anatase TiO2 [I41/amd], Fe on Ti's site, charge 0, spin 2, about D2d symmetry, nucleus: Fe with 6 O at 1.83 to 1.98 Å, part of the defect and with the most spin
functional: hybrid DFT (HSE06)
Voronoi atomic spin population ρ: 3.599 electrons
PAW-sphere s spin population of the atom: 0.011 electrons
integrated p spin density inside the atomic PAW sphere: 0.025 electrons
integrated d spin density inside the atomic PAW sphere: 3.538 electrons

diamond cubic Si, Fe_{i}-Ga_{Si} pair, charge +1, spin 2, about Cs symmetry, nucleus: Si with 3 Si at 2.35 to 2.40 Å, 1 Ga at 2.49 Å and 1 Fe at 2.62 Å, 2.62 Å from the atom with the most spin, mean of 2 alike
functional: DD-PBE0 on HSE06 geometries
Voronoi atomic spin population ρ: 0.093 electrons

4H-SiC, V_{C}-P_{Si} pair, 4H polytype, charge 0, spin 1/2, on the quasi-cubic site of C and the quasi-cubic site of Si, about Cs symmetry, nucleus: C with 1 P at 1.86 Å and 3 Si at 1.89 to 1.91 Å, 4.78 Å from the atom with the most spin
functional: r2SCAN on HSE06 geometries
Voronoi atomic spin population ρ: 0.020 electrons

low quartz (SiO2), P_{O} defect, charge 0, spin 1/2, about C1 symmetry, nucleus: P with 2 Si at 2.16 to 2.17 Å, part of the defect and with the most spin
functional: hybrid DFT (HSE06)
Voronoi atomic spin population ρ: 0.791 electrons
PAW-sphere s spin population of the atom: 0.014 electrons
integrated p spin density inside the atomic PAW sphere: 0.418 electrons
integrated d spin density inside the atomic PAW sphere: 0.002 electrons

β-Si3N4 [P63/m], Al on Si's site next to interstitial O, charge 0, spin 1/2, about C1 symmetry, nucleus: Si with 4 N at 1.73 to 1.74 Å, 3.29 Å from the atom with the most spin
functional: PBEsol on HSE06 geometries
Voronoi atomic spin population ρ: 0.007 electrons

monoclinic HfO2 [P21/c], N on O's site next to interstitial F, charge -1, spin 1/2, on the O site with 3 Hf at a mean 2.08 Å, about C1 symmetry, nucleus: Hf with 7 O at 2.05 to 2.31 Å and 1 F at 2.20 Å, 4.19 Å from the atom with the most spin
functional: DD-PBE0 on HSE06 geometries
remark: this charge is never the stable one
Voronoi atomic spin population ρ: 0.004 electrons

monoclinic ZrO2 [P21/c], N on O's site next to interstitial H, charge +1, spin 1/2, on the O site with 3 Zr at a mean 2.09 Å, about C1 symmetry, nucleus: O with 3 Zr at 2.05 to 2.20 Å, 2.64 Å from the atom with the most spin
functional: r2SCAN on HSE06 geometries
remark: this charge is never the stable one
Voronoi atomic spin population ρ: 0.070 electrons